1. hexagonal lanthana (P-3m1, trigonal), Fe at the La position (Fe<sub>La</sub>), charge +2, spin 7/2, about Cs symmetry, nucleus: La with 7 O at 2.33 to 2.71 Å, 5.87 Å from the atom with the most spin, mean of 2 alike: r²SCAN on HSE06 geometries (remark: hardly checked against measurements for such a metal; the isotropic part lacks core polarization) isotropic ¹³⁹La hyperfine coupling a 2.17 MHz, axial ¹³⁹La hyperfine coupling b (A∥ = a + 2b) 3.87 MHz